Simulation summary

[GGA-PBEsol] K3AgBr2 (I4/mmm): bulk modulus B_0 = 13 GPa
[GGA-PBEsol] magnesium hafnate (R-3): bulk modulus B_0 = 155 GPa